Computed values

We ran HSE06 on r²SCAN geometries on In2O3 (Ia-3) doped with tellurium to 9.5×10²⁰ cm⁻³ (3.12% of the indium sites) (ordered array of neutral impurities, 6 nearest-neighbor O, pure host's r2SCAN lattice, local symmetry 3, spin-orbit coupling neglected) (remark: not checked against measurements) and found that its computed band gap of the undoped host is 2.587 eV. When Ce-doped Zn2SnO4 (P4122), 6.25% Ce_Zn, 1.5×10²¹ cm⁻³ (ordered array of neutral impurities, 4 nearest-neighbor O, pure host's r2SCAN lattice, local symmetry 2, spin-orbit coupling neglected) is calculated with HSE06 on r²SCAN geometries (remark: not checked against measurements), the computed band gap of the undoped host is 3.226 eV. When Pmc21 MgZnO2 doped with 1.3×10^21 cm^-3 Ta on Mg sites (6.25% substitution) (ordered alloy, periodic array of neutral dopants, at the undoped r2SCAN lattice, site symmetry 1, no spin-orbit coupling) is calculated with r²SCAN (remark: not checked against measurements), the computed band gap of the undoped host is 2.658 eV. We ran r²SCAN on r²SCAN+rVV10 geometries on 2H-MoTe2 (P63/mmc) with Zr on 4.17% of the Mo sites (5.4×10²⁰ cm⁻³) (bulk layered crystal, periodic array of neutral dopants, at the undoped r2SCAN+rVV10 lattice, site symmetry mm2, no spin-orbit coupling) (remark: not checked against measurements) and found that its computed band gap of the undoped host is 0.878 eV. When Ru-substituted 2H-MoTe2 (P63/mmc, 4.17% of Mo replaced, N_Ru = 5.4×10²⁰ cm⁻³) (bulk, neutral dopants in a periodic supercell, pristine r2SCAN+rVV10 lattice constants, C2v site symmetry, SOC neglected) is calculated with LAK on r²SCAN+rVV10 geometries (remark: not checked against measurements), the computed band gap of the undoped host is 0.941 eV. When 4H-SiC (P63mc) with O on 1.56% of the C sites (7.6×10²⁰ cm⁻³) (periodic array of neutral dopants, site beside 4 Si (quasi-cubic), at the undoped r2SCAN lattice, site symmetry m, no spin-orbit coupling) is calculated with LAK on r²SCAN geometries (remark: not checked against measurements), the computed band gap of the undoped host is 3.008 eV. We ran TASK on r²SCAN+rVV10 geometries on S-substituted 2H-WSe2 (P63/mmc, 1% of Se replaced, N_S = 3.2×10²⁰ cm⁻³) (neutral dopants periodically arranged in the layered bulk, cell fixed to the undoped r2SCAN+rVV10 one, spin-orbit interaction omitted) (remark: not checked against measurements) and found that its computed band gap of the undoped host is 1.395 eV and its computed gap between the doped cell's filled and empty bands (at the sampled k-points) is 1.396 eV. When MgZnO2 (Pmc21) with Sn on 12.5% of the Mg sites (2.6×10²¹ cm⁻³) (ordered alloy, periodic array of neutral dopants, at the undoped r2SCAN lattice, no spin-orbit coupling) is calculated with TASK on r²SCAN geometries (remark: not checked against measurements), the computed band gap of the undoped host is 3.776 eV. We ran HSE06 on r²SCAN+rVV10 geometries on γ-InSe (R3m) with Si on 6.25% of the In sites (1.1×10²¹ cm⁻³) (bulk layered crystal, periodic array of neutral dopants, site beside 3 Se and 1 In (in its layer's upper half, along z), at the undoped r2SCAN+rVV10 lattice, site symmetry 3m, no spin-orbit coupling) (remark: not checked against measurements) and found that its computed band gap of the undoped host is 1.119 eV. We ran TASK on r²SCAN geometries on GaAlAs2 (space group P-4m2) in which Cd replaces 6.25% of the Ga atoms (6.8×10²⁰ cm⁻³) (ordered alloy supercell, periodic charge-neutral doping, pristine r2SCAN lattice constants, SOC not included) (remark: not checked against measurements) and found that its computed band gap of the undoped host is 1.996 eV. When c-SrTiO3:Nb (Pm-3m) with Nb_Ti on 6.25% of Ti sites, 1.0×10²¹ cm⁻³ (neutral dopants in a periodic supercell, undoped r2SCAN lattice parameters, without SOC) is calculated with LAK on r²SCAN geometries (remark: not checked against measurements), the computed band gap of the undoped host is 2.494 eV. We ran LAK on r²SCAN geometries on c-Si (Fd-3m) containing 1.5×10²¹ Se atoms per cm³ on lattice sites (3.12 at.%) (neutral dopants in a periodic supercell, undoped r2SCAN lattice parameters, without SOC) (remark: not checked against measurements) and found that its computed band gap of the undoped host is 1.137 eV.